| formula | system | theory | remark | result |
|---|---|---|---|---|
| clean tungsten (110) surface | reaction [C2H5O]* + HfCl4 → Cl* + [C2H5O]HfCl3 at a full inhibitor layer of (3-aminopropyl)triethoxysilane (bound by APTES → SiC7H18NO2* + C2H5O*; 1.3 per nm²), A = 1.48 nm², P = 10 Pa | transition-state theory on optB88-vdW//r2SCAN+rVV10 | not checked against measurements; the reference layer relaxed to a lower form; with estimated vibrations | log10 of the site-normalized net reaction rate in s⁻¹ at 150 °C, with competing channels neglected -6.3; log10 of the site-normalized net reaction rate in s⁻¹ at 250 °C, with competing channels neglected -5.4; log10 of the site-normalized net reaction rate in s⁻¹ at 350 °C, with competing channels neglected -4.7 |
| amorphous SiO2 with 4.1 OH per nm² | MoCl5 adsorbed on a full inhibitor layer of (dimethylamino)dimethyl(3,3,3-trifluoropropyl)silane (bound by SiMe2(C2H4CF3)(NMe2) + H* → SiC5H10F3* + C2H7N; 2.1 per nm²), less one molecule per cell,, 1.45 nm² cell | HSE06-D3(BJ)//r2SCAN+rVV10 | not checked against measurements; one patch of a glass that a learned potential made; the slab has a lower form | energy of molecular adsorption, with negative values meaning bound -0.96 eV |
| bare Ru(0001) | TiI4 adsorbed on a full inhibitor layer of aniline (bound by aniline → C6H6N* + ½ H2; 1.9 per nm²), 1.57 nm² cell | r2SCAN+rVV10 | not checked against measurements | energy of molecular adsorption, with negative values meaning bound -3.57 eV |
| bare Cu(111) | H2O adsorbed on a full inhibitor layer of (dimethylamino)dimethyl(octyl)silane (bound by SiMe2(nOct)(NMe2) → SiC12H28N* + ½ H2; 1.3 per nm²), 1.48 nm² cell, gas at 10 Pa | transition-state theory on r2SCAN+rVV10 | this method missed its lab check on layers' densities and losses | log10 θ<sub>eq</sub> of the intact molecule at 250 °C, neglecting reactions -6.8 |
| bare TiN(100) | Mo(CO)6 adsorbed on a full inhibitor layer of ethanethiol (bound by EtSH → C2H5S* + ½ H2; 5.0 per nm²), less one molecule per cell,, 1.78 nm² cell | transition-state theory on r2SCAN+rVV10 | not checked against measurements; with estimated vibrations | Arrhenius activation energy of molecular desorption at 250 °C 0.73 eV; log10(A<sub>des</sub> / s⁻¹) for molecular desorption at 250 °C 18.9; common logarithm of k<sub>des</sub> in s⁻¹ for the molecularly adsorbed species leaving intact at 150 °C 10.2; common logarithm of k<sub>des</sub> in s⁻¹ for the molecularly adsorbed species leaving intact at 250 °C 11.9; common logarithm of k<sub>des</sub> in s⁻¹ for the molecularly adsorbed species leaving intact at 350 °C 13.0 |
| hydroxylated monoclinic HfO2(-111), with 2.3 terminal OH and 2.3 bridging OH per nm² | reaction Mo(CO)6 → MoC6O6* (in which the surface's O-H bond parts), 1.31 nm² cell, gas at 10 Pa | transition-state theory on optB88-vdW//r2SCAN+rVV10 | r2SCAN+rVV10 missed its lab check on sticking probabilities | Arrhenius activation energy at 250 °C, relative to the adsorbed state 0.56 eV; base-10 logarithm of the unimolecular rate constant from the adsorbed state in s⁻¹ at 250 °C 6.3; log10 of the rate constant of the reverse reaction in s⁻¹ at 250 °C 7.4; log10(forward TOF / s⁻¹) at 250 °C, without the back reaction 0.3 |
| Cu2O(100) with 5.6 bridging OH per nm² (a model of copper's native oxide), carrying the product of Ru(C6H6)(chd) → C12H13Ru* + H* (by C-H scission, and then H2O leaves to the gas, taking the surface's OH with it) | reaction Ru(chd)(C6H5)* + H2 → RuH(C6H5)(chd·H)*, 1.43 nm² cell | r2SCAN+rVV10 | not checked against measurements; a barrierless path may exist; a lower path may exist; the precursor's own reaction is doubtful | activation barrier from the adsorbed state 1.59 eV; saddle-point energy relative to the isolated reactants 1.49 eV |
| Si0.5Ge0.5(100), with OH on each dimer's Si and H on its Ge, on alternate sides of the row | reaction Ge-H* + MoCl5 → Ge-MoCl4* + HCl at a full inhibitor layer of (dimethylamino)trimethylsilane (bound by SiMe3(NMe2) + H* → SiC3H9* + C2H7N; 3.3 per nm²), 1.22 nm² cell | optB88-vdW//r2SCAN+rVV10 | not checked against measurements; an electron may have moved between the precursor and the surface; from a constrained structure, not a true saddle; one random arrangement of the alloy | saddle-point energy relative to the isolated reactants 3.27 eV; activation barrier from the adsorbed state 4.17 eV; inhibitor-induced shift in transition-state energy (inhibited minus uninhibited surface, each at its best site) 4.06 eV |
| bare WC(0001), W-terminated | reaction Ru(tmm)(CO)3 → Ru(tmm)(CO)2* + CO* (Ru(tmm)(CO)3 = tricarbonyl(trimethylenemethane)ruthenium) at a full inhibitor layer of aniline (bound by aniline → C6H6N* + ½ H2; 3.4 per nm²), less one molecule per cell,, in-plane cell area 0.88 nm² | rev-vdW-DF2//r2SCAN+rVV10 | not checked against measurements; a higher saddle may lie on the way; a spectator ligand has slipped on or left its metal; the layer has a lower form | saddle-point energy relative to the isolated reactants -1.04 eV; activation barrier from the adsorbed state 0.56 eV; inhibitor-induced shift in transition-state energy (inhibited minus uninhibited surface, each at its best site) 4.44 eV |
| clean molybdenum (110) surface | reaction [C2H5S]* + Mo(CO)6 → [C2H5S]Mo(CO)5* + CO at a full inhibitor layer of diethyl sulfide (bound by Et2S → C2H5S* + C2H5*; 2.6 per nm²), A = 1.54 nm², P = 10 Pa | transition-state theory on rev-vdW-DF2//r2SCAN+rVV10 | not checked against measurements; from a constrained structure, not a true saddle; with estimated vibrations | log10 of the site-normalized net reaction rate in s⁻¹ at 150 °C, with competing channels neglected -11.0; log10 of the site-normalized net reaction rate in s⁻¹ at 250 °C, with competing channels neglected -9.2; log10 of the site-normalized net reaction rate in s⁻¹ at 350 °C, with competing channels neglected -8.2 |